DFT results

NH<sub>3</sub>* + I* -> NH<sub>2</sub>* + HI* step on the Al-terminated θ-CuAl<sub>2</sub>(001) slab by rev-vdW-DF2 (remark: this method missed its lab check; the barrier may be too low, as DFT didn't follow the whole path; a lower minimum lies just before the saddle) -> E<sub>a</sub> relative to separately adsorbed reactants 1.81 eV
the aqueous equilibrium [GeF4(OH)(H2O)]⁻ ⇌ [GeF4(OH)2]²⁻ + H⁺ by ωB97M-V/C-PCM//B3LYP-D4 with no outer waters and a literature proton hydration energy (remark: the same calculation in ωB97M-V/SMD missed its lab check) -> pK_a at 25 °C 7.6
O at an interstitial site in amorphous In-Ga oxide (In:Ga = 1:5 at. ratio), at a site where it rests at charge 0 as a peroxide ion, with O bonded to Ga at 1.88 Å, In at 2.13 Å, and O bonded to Ga at 1.96 Å, Ga at 1.98 Å by DFT-HSE06 (remark: a learned potential made the glass; not checked against measurements, and a related check on crystals missed; the RPA puts such levels lower in energy; one site in one model) -> transition level ε(0/-2) measured down from the CBM 1.29 eV
a-InGaZnO<sub>4</sub> obtained at a quenching rate of 270 K ps⁻¹, O atom (neighbours Ga at 1.86 Å (which has 4 O), In at 2.14 Å (4 O), In at 2.14 Å (5 O); 2.61 Å from the defect) at an O vacancy (charge +1; the missing O was bonded to 2 In, 1 Ga and 1 Zn; nearest metals Ga at 1.9 Å, Zn at 2.0 Å, In at 2.2 Å, In at 2.3 Å and Ga at 3.7 Å) by LAK on r2SCAN geometries (remark: not checked against measurements; a learned potential made the glass; it may ionize in a larger cell; this form is never the stable one in HSE06) -> ¹⁷O Fermi contact term -123 MHz, smallest-magnitude principal value of the ¹⁷O hyperfine tensor -118 MHz, ¹⁷O hyperfine principal value (intermediate in magnitude) -119 MHz, principal ¹⁷O HFCC (largest in magnitude) -132 MHz
Si dangling bond back-bonded to two Si atoms and one O atom near the interface of a Si(001)/SiO<sub>2</sub>/La-doped HfO<sub>2</sub> stack, 0.4 Å into the Si from interface 4, the lower (001) face of Si against SiO2 by HISS (remark: one site in one model; one charge is only metastable; the same calculation in HSE06 failed its lab check) -> thermodynamic transition level ε(0/-1) relative to the Si valence band maximum 1.51 eV
4-layer stack of InSe in AbbA BccB CaaC AccA stacking, sites lettered from the bottom, anions in capitals by rev-vdW-DF2 (remark: not checked against measurements) -> mean electrostatic potential at the atomic positions in layer 2 referenced to that in layer 1 (bottom layer counted first) 12.6 mV, mean electrostatic potential at the atomic positions in layer 3 referenced to that in layer 2 (bottom layer counted first) -9.6 mV, mean electrostatic potential at the atomic positions in layer 4 referenced to that in layer 3 (bottom layer counted first) -19.3 mV
the reaction CHNH* → HCN* + H* on Al-terminated RuAl(100) by rev-vdW-DF2 (remark: a much lower path may exist) -> length of the breaking N-H bond in the transition state 1.39 Å, transition-state imaginary-mode wavenumber with immobile slab atoms, sign dropped 1250 1/cm, q<sub>Bader</sub>(ads) at the TS -1.33 e, ZPE correction to E<sub>a</sub>,fwd -0.20 eV
α-cristobalite SiO2(101) with 4.9 Si-H per nm², surface Si atom (bonded to 4 O; 1.0 Å below the surface's top heavy atom; one of 4 alike) by PBEsol ΔSCF on r2SCAN+rVV10 geometries (remark: its lab check passed, but had no case like this) -> E<sub>B</sub>(Si 2p3/2) (E<sub>vac</sub> = 0, calibrated to one experimental line) 108.16 eV, E<sub>B</sub>(Si 2p3/2) − E<sub>B</sub>(substrate Si 2p3/2) 0.03 eV
Si-N bond breaking in silicon nitride (modeled by the cluster Si(NH<sub>2</sub>)<sub>3</sub>-NH<sub>2</sub>) by an aqueous HF/HOAc etchant, 3 further explicit waters, etchant at 1 mol/L, its parts already together, associative path by r2SCAN-D4/SMD//B3LYP-D4 (remark: this method missed its lab check; in ωB97M-V/SMD it lies below a neighboring minimum, so is no barrier from that side) -> Gibbs free energy of the second transition state (H transfer) relative to the separated reactants at 25 °C -63.3 kJ mol⁻¹, TS3 free energy referenced to the free reactants (Si-O bond making, 25 °C) -48.7 kJ mol⁻¹, relative Gibbs energy of TS4 (hydrogen transfer, 25 °C, separated reactants taken as zero) -65.6 kJ mol⁻¹
clean NiSi(010) slab (Miller indices referred to the Pnma cell with b shortest), Cl atom (in Cl3Si; bonded to Si, and to Ni of the surface) of reacted SiCl4 (split into Cl3Si (on Ni and Si) and Cl (on Si)), coverage 0.89 per nm² by r2SCAN+rVV10 (remark: the thin slab distorts; the surface is metastable, as it has a lower form; other products may be lower) -> bond distance R(Cl–Si) 2.12 Å, adsorbate–surface Cl–Ni bond length 2.53 Å, height along the surface normal, measured from the adsorbate-free slab's topmost heavy atom 2.3 Å
α-TeO<sub>2</sub>, interstitial Si by DD-RSH-CAM (remark: this charge state isn't settled) -> nearest-neighbour Si–O distance, charge state +4 1.60 Å, nearest-neighbour Si–O distance, charge state +3 1.60 Å, nearest-neighbour Si–O distance, charge state +2 1.60 Å, nearest-neighbour Si–O distance, charge state +1 1.60 Å
amorphous Ga-Zn-O (Ga:Zn = 2:1) containing one interstitial O<sub>2</sub> molecule, at a site beside a void where it rests at charge 0 as a triplet O2 molecule, with O bonded to Zn at 2.44 Å, and O bonded to no metal by HSE06 (relaxed in HSE06) (remark: a learned potential made the glass; not checked against measurements, and a related check on crystals missed; one site in one model) -> transition level ε(0/-2) measured down from the CBM 0.83 eV, transition level ε(0/-1) measured down from the CBM 0.94 eV, transition level ε(-1/-2) measured down from the CBM 0.72 eV
second activated complex formed when an aqueous HF<sub>2</sub>⁻ ion cleaves the silicon–oxygen bond of the SiO<sub>2</sub> model compound Si(OH)<sub>3</sub>-OSiF<sub>3</sub>, 3 further explicit waters, etchant at 1 mol/L, associative path; at this point: Si-O breaks and H transfer by B3LYP-D4/C-PCM -> Si–O(leaving group) distance 2.345 Å, modulus of the imaginary frequency ω<sub>i</sub> 119 1/cm
scandium impurity at the Σ5 (310)[001] symmetric tilt boundary in fcc copper, substituting for Cu, 4.95 solute atoms per nm² by DFT-r2SCAN -> minimum Sc-Cu distance 2.69 Å, Bader-analysis charge state of the scandium solute (negative = electrons gained) 1.62 e, grain boundary expansion relative to the clean boundary, measured along the boundary normal 0.29 Å
amorphous In-Zn-O (In:Zn = 5:1) containing one interstitial O<sub>2</sub> molecule, at a site beside a void where it rests at charge 0 as a triplet O2 molecule, with O bonded to no metal, and O bonded to no metal, Fermi level at the conduction band minimum, against O2 gas by DFT-r2SCAN (remark: a learned potential made the glass; not checked against measurements, and a related check on crystals missed; without dispersion; one site in one model) -> E<sub>f</sub> (q = 0) 0.89 eV, E<sub>f</sub> (q = -2) 0.27 eV
gas-phase reaction Zr(NEt2)4 → Zr(NHEt)(NEt2)3 + C2H4 by PBE0-D3(BJ) -> modulus of the imaginary harmonic frequency of the transition structure 1065 1/cm, C-H distance of the breaking bond at the TS 1.686 Å, N-C distance of the breaking bond at the TS 1.523 Å, R<sub>TS</sub>(N-H) for bond formation 1.165 Å
monoclinic HfO<sub>2</sub>, interstitial C, charge -1, spin 1/2, about C1 symmetry, nucleus: O with 4 Hf at 2.12 to 2.32 Å, 2.64 Å from the atom with the most spin by DFT-HSE06 (remark: this charge is never the stable one) -> isotropic ¹⁷O HFCC -5.02 MHz, ¹⁷O axial hyperfine parameter b with A∥ = a + 2b -2.73 MHz, Voronoi atomic spin population ρ 0.018 electrons, N<sub>s</sub>↑ − N<sub>s</sub>↓ in the atom's PAW sphere 0.001 electrons, atomic p spin population ρ<sub>p</sub> (PAW sphere) 0.011 electrons
F-loss channel forming ZnI⁻ in DEA to gaseous ZnFI by ωB97M-V//ωB97X-D3(BJ) (remark: not checked against measurements) -> thermochemical onset at 0 K 2.76 eV
α-Co, Ag-vacancy pair (Ag<sub>Co</sub>–V<sub>Co</sub>), in the lowest form on its migration path by RPBE (remark: a rival form or path lies close; this method missed its lab check) -> relaxation volume 3.8 Å^3
wet-etch reaction in which aqueous HF<sub>2</sub>⁻ breaks the Ge-Ge bond of germanium modeled as a Ge(OH)<sub>3</sub>-GeH<sub>3</sub> cluster, 3 further explicit waters, etchant at 1 mol/L, associative path by ωB97M-V/SMD//B3LYP-D4 (remark: this method missed its lab check) -> ΔE<sub>elec</sub> of the reactant complex vs. separated reactants -51.8 kJ mol⁻¹, electronic energy of the first saddle point (Ge–F bond formation) measured from the separated reactants -19.7 kJ mol⁻¹, electronic energy of formation of the first intermediate (adduct) from the isolated reactants -32.9 kJ mol⁻¹, relative electronic energy of TS2 (Ge–Ge scission, separated reactants = 0) 70.9 kJ mol⁻¹, ΔE<sub>elec</sub> of INT2 (bond broken, new group on the center) vs. separated reactants 64.0 kJ mol⁻¹, electronic energy of TS3 (H transfer) relative to the separated reactants 73.6 kJ mol⁻¹
CO adsorbed on a freestanding MoS<sub>2</sub> monolayer with one S vacancy per 16 top-layer S sites, coverage 0.72 per nm², intact by RPBE-D3//r2SCAN+rVV10 (remark: not checked against measurements; its spin isn't that in which it was relaxed; not fully relaxed) -> adsorption energy (negative if bound) -0.84 eV
C at the Σ7 (21-30)[0001] symmetric tilt grain boundary in hcp Ru, one solute atom per 0.61 nm² by RPBE (remark: the same calculation in r2SCAN missed its lab check) -> ΔE<sub>seg</sub> for the lowest-energy segregation site, bulk Ru interstitial reference (negative = attractive) -1.13 eV
a free-standing (110) film of 4 cation layers cut from rutile (P42/mnm) GeO2, 2×1 cell, with 1 NH3 taken up on each face per 36 Å² cell by r2SCAN+rVV10 (remark: not checked against measurements) -> ECN of cation layer 1 from each surface, averaged over the two sides 5.6, ECN of cation layer 2 from each surface, averaged over the two sides 6.0
β-Ga2O3 (C2/m) with Ta on 1.67% of the Ga sites (6.3×10²⁰ cm⁻³), periodic array of neutral dopants, site beside 6 O, at the undoped r2SCAN lattice, no spin-orbit coupling by DFT-r2SCAN (remark: not checked against measurements) -> Fermi energy referenced to the CBM (RBA, dopant-free host, same electron density) 0.838 eV, D(E<sub>F</sub>) for rigid bands of the pure host at matched electron density 1.4e+21 per eV per cm³
clean alpha-Al<sub>2</sub>O<sub>3</sub> (0001), ordered monolayer of the thiol C8H18S (R-SH → RS* + H*, R = octyl, H* on a surface anion), 5.11 molecules per nm², 1 per cell by BEEF-vdW on rev-vdW-DF2 geometries (remark: not checked against measurements) -> average reaction energy per adsorbate (uncoated surface and gas as reference, negative = favourable) -1.61 eV
monoclinic (P21/c) Hf0.5Zr0.5O2 with Zn on 9.38% of the cation sites and compensating vacancies on 4.69% of the O sites, stress-free, one quasi-random Zr15Hf14Zn3O61 cell by DFT-HSE06 (remark: not checked against measurements) -> tr(ε<sub>∞</sub>)/3 4.26
bare TiN(100), RuO4 adsorbed on a full inhibitor layer of butanethiol (bound by BuSH → C4H9S* + ½ H2; 5.6 per nm²), less one molecule per cell,, 1.78 nm² cell by transition-state theory on rev-vdW-DF2//r2SCAN+rVV10 (remark: not checked against measurements; its electronic state is in doubt; the adsorbed precursor is ionized, so this holds only at about one per cell; the reference layer relaxed to a lower form; with estimated vibrations) -> activation energy of non-dissociative desorption at 250 °C (Arrhenius) 0.57 eV, log10 of the rate coefficient for molecular desorption in s⁻¹ at 150 °C 8.6, log10 of the rate coefficient for molecular desorption in s⁻¹ at 250 °C 9.9, log10 of the rate coefficient for molecular desorption in s⁻¹ at 350 °C 10.8
gas-phase reaction SiH3(NEt2) + HF → SiH2F(NEt2) + H2 by transition-state theory on ωB97M(2)//PBE0-D3(BJ) (remark: not checked against measurements; the barrier from the reactants' complex may be much higher) -> log10 k<sub>eff</sub> (s⁻¹) per molecule at 100 Pa co-reactant pressure and 200 °C -9.1, log10 k<sub>eff</sub> (s⁻¹) per molecule at 100 Pa co-reactant pressure and 300 °C -7.1, log10 k<sub>eff</sub> (s⁻¹) per molecule at 100 Pa co-reactant pressure and 400 °C -5.7
OH-covered wurtzite CoO(0001) (5.7 bridging OH/nm²) as a model for the native oxide on Co, HfCl4 adsorbed on a full inhibitor layer of aniline (bound by aniline + OH* → C6H6N* + H2O; 3.6 per nm²), less one molecule per cell,, 1.40 nm² cell by r2SCAN+rVV10 -> shortest distance from the molecule's Cl to the surface's Co 2.32 Å, shortest distance from the molecule's Hf to the surface's O 2.04 Å, height of the precursor's Hf relative to the undisturbed layer's topmost non-H atom -2.3 Å, sum of the Bader net atomic charges over the adsorbed molecule -0.17 e
removal of one chlorine atom from an isolated PtCl(CO) molecule to leave Pt(CO) by ωB97M-V//ωB97X-D3(BJ) (remark: not checked against measurements) -> bond dissociation energy (BDE) at 0 K 3.31 eV
bare (111)-oriented rhodium surface, surface Rh atom (bonded to 9 Rh, and to C and Ga of the adsorbate; 0.2 Å above the adsorbate-free surface's top heavy atom) beside reacted GaEt3 (split into C2H5Ga (on Rh) and 2 × C2H5 (on Rh)), coverage 1.01 per nm² by RPBE ΔSCF on r2SCAN+rVV10 geometries (remark: its lab check passed, but had no case like this; other products may be lower) -> binding energy E<sub>b</sub> of the rhodium 3d5/2 level with respect to the Fermi energy after calibration to one experimental line 307.10 eV, E<sub>B</sub>(Rh 3d5/2) − E<sub>B</sub>(substrate Rh 3d5/2) -0.11 eV
chlorine-covered silicon (001) 2×1 surface, reaction GeH4(g) + Cl* → GeH3* + HCl(g) (exchange with a surface group; the two bonds swap partners) at a surface Si atom, 2.36 nm² cell by transition-state theory on HSE06-D3(BJ)//r2SCAN+rVV10 (remark: not checked against measurements) -> log10 of the reaction rate per free site in s⁻¹ from the gas at 1 Torr and 400 °C -9.4, log10 of the reaction rate per free site in s⁻¹ from the gas at 1 Torr and 600 °C -6.4, log10 of the reaction rate per free site in s⁻¹ from the gas at 1 Torr and 800 °C -4.6, log10 of the reaction rate per free site in s⁻¹ from the gas at 1 Torr and 1000 °C -3.3